- cubic aluminum monophosphide, Al-site Fe, neutral, 5 unpaired electrons: PBEsol on-site IFC of Fe (isotropic) 9.9 eV/Å²